Q: What does r²SCAN give for Ga₄Zn₂Ta in I4/mmm, no. 139?
A: The principal component of the electric field gradient at the tantalum site is 1.63 ×10²¹ V/m², the η_Q(Ta) is 0.00, the Ta NQCC (absolute value) is 125 MHz, the highest NQR transition frequency for Ta is 26.8 MHz, the principal component of the electric field gradient at the zinc site is -5.30 ×10²¹ V/m² and the η_Q(Zn) is 0.55.

Q: What does r²SCAN give for BeCuAsO₄ in I4̄, no. 82?
A: The effective mass of electrons in the (001) plane is 0.44 m_0 and the conduction-band effective mass along c is 0.48 m_0.

Task: estimate the r²SCAN result for Ga₂Fe₂ScC in P4/mmm, no. 123.
Answer: average QTAIM charge of Sc 1.55 e, average QTAIM charge of Fe 0.32 e, average QTAIM charge of Ga -0.43 e and average QTAIM charge of C -1.33 e

Q: What does r²SCAN give for Ga₂Ru₃Ta in P4/mmm, no. 123?
A: The small-sphere absorption in water over the 400–700 nm range is 8.0 μm²/μm³ and the small-sphere absorption in water over the 700–1350 nm range is 5.3 μm²/μm³.

Q: What does r²SCAN give for Ga₆Fe₆Ti in Immm, no. 71?
A: The NN Fe–Fe separation is 2.47 Å, the Fe–Ga nearest-neighbor distance is 2.53 Å and the Ti–Ga nearest-neighbor distance is 2.70 Å.

Q: What does r2SCAN+rVV10 give for B₆H₁₀ in Cmc2₁, no. 36?
A: The E(VB) − E(VB−1) is 0.01 eV.

Q: What does r²SCAN give for Y₄C₂SeS in P6̄m2, no. 187?
A: The E(VB) − E(VB−1) is 0.00 eV.

Task: estimate the r²SCAN result for ordered ZnGa₀.₅Al₁.₅ in P6₃/mmc, no. 194.
Answer: CIE 1976 lightness 96, CIELAB a* (+ red, − green) -1, yellowness (b*) 1 and C*_ab 1

Q: What does r²SCAN give for β-Ni₂ThP₂?
A: The Th 6d partial density of states at the Fermi level per eV per Th atom is 0.18, the Th 5f partial density of states at the Fermi level per eV per Th atom is 0.25, the Ni 3d partial density of states at the Fermi level per eV per Ni atom is 0.49 and the P 3p partial density of states at the Fermi level per eV per P atom is 0.28.

Task: estimate the r2SCAN+U result for NaTlCu2F8 in I422.
Answer: enthalpy of formation -2.15 eV atom⁻¹

Task: estimate the r²SCAN result for PtFeLa₂N in P4/mmm, no. 123.
Answer: bare intraband plasma frequency ħω_p 3.32 eV, smallest eigenvalue of the unscreened plasma frequency tensor 3.07 eV, lowest bulk plasmon energy 11.80 eV, absorptance averaged over the solar spectrum in the opaque limit 50 %, luminous transmittance of a 10 nm thick film 33 % and spectral width of the hyperbolic regime 0.00 eV

Q: What does HSE06 give for C₄H₁₂Cl₄S₂Sn in P2₁/c, no. 14?
A: The calculated min. direct gap is 3.83 eV, the calculated fundamental gap including spin–orbit effects is 3.83 eV and the calculated smallest direct gap including spin–orbit coupling (SOC) is 3.83 eV.

Task: estimate the r²SCAN result for GaFe₆V₅ in Immm, no. 71.
Answer: V–Fe nearest-neighbor distance 2.50 Å and Fe–Ga nearest-neighbor distance 2.59 Å

Task: estimate the r²SCAN result for MnVSi₄ in C2/m, no. 12.
Answer: small-sphere absorption in water over the 400–700 nm range 5.4 μm²/μm³ and small-sphere absorption in water over the 700–1350 nm range 3.5 μm²/μm³

Task: estimate the r²SCAN result for Y2RuGeSi in C2/m.
Answer: Y 4d electron count per atom (filled states) 2.1, normalized first moment of the occupied Y 4d projected density of states about E_F -2.27 eV, Ru 4d electron count per atom (filled states) 7.5, normalized first moment of the occupied Ru 4d projected density of states about E_F -2.38 eV, Ge 4s electron count per atom (filled states) 1.3 and normalized first moment of the occupied Ge 4s projected density of states about E_F -9.22 eV

Q: What does r²SCAN give for In₄AgMg₂Ca in R3̄m, no. 166?
A: The position of the reflectivity dip is 520 nm and the dip reflectance is 69 %.

Q: What does r2SCAN+rVV10 give for KLi2LaCl6 in R3?
A: The avg. Bader vol. (K) is 20.9 Å3, the avg. Bader vol. (Li) is 3.6 Å3, the avg. Bader vol. (La) is 22.1 Å3 and the avg. Bader vol. (Cl) is 31.7 Å3.

Q: What does r²SCAN give for La3Cr2N6 in I4/mmm?
A: The Drude plasma energy ħΩ_p is 2.68 eV, the root mean square (RMS) electron velocity on the Fermi surface is 3.22 ×10⁵ m/s, the ρ_0 × λ is 23.0 ×10⁻¹⁶ Ω m², the minimum unscreened plasma frequency is 0.26 eV, the ħω_p (max) is 3.27 eV and the product of bulk resistivity and mean free path (ρ_0λ) along the optimal axis is 15.4 ×10⁻¹⁶ Ω m².

Q: What does r2SCAN+U give for VAs₃O₉ in Cc, no. 9?
A: The calculated VBM–CBM gap is 1.82 eV.

Q: What does r²SCAN give for CaNiP2 in I-4m2?
A: The principal component of the electric field gradient at the calcium site is 0.10 ×10²¹ V/m², the η_Q(Ca) is 0.00, the Ca NQCC (absolute value) is 0.095 MHz, the highest NQR transition frequency for Ca is 0.020 MHz, the principal component of the electric field gradient at the nickel site is 0.69 ×10²¹ V/m² and the η_Q(Ni) is 0.00.

Task: estimate the r²SCAN result for Mn₂AgTl₃Se₆ in C2/m, no. 12.
Answer: Mn–Se nearest-neighbor distance 2.58 Å, Ag–Se nearest-neighbor distance 2.73 Å and Tl–Se nearest-neighbor distance 3.09 Å

Q: What does r2SCAN+rVV10 give for In₄MnZnS₈ in Cm, no. 8?
A: The conduction-band effective mass along b is 0.21 m_0, the electron effective mass along a direction 5° from [001] is 0.22 m_0 and the effective mass of electrons at an angle of 5° to the normal of the (100) plane is 0.24 m_0.

Q: What does r2SCAN+rVV10 give for PaGaI₆ in C2/m, no. 12?
A: The m*_h (∥ [101]) is 0.37 m_0, the m*_h (∥ [101̄]) is 1.1 m_0 and the b-axis hole effective mass is 5.0 m_0.

Q: What does r²SCAN give for BiGa₂Y in P4/mmm, no. 123?
A: The Y 4d partial density of states at the Fermi level per eV per Y atom is 0.32, the Ga 4s partial density of states at the Fermi level per eV per Ga atom is 0.060, the Ga 4p partial density of states at the Fermi level per eV per Ga atom is 0.20, the Bi 6s partial density of states at the Fermi level per eV per Bi atom is 0.033 and the Bi 6p partial density of states at the Fermi level per eV per Bi atom is 0.18.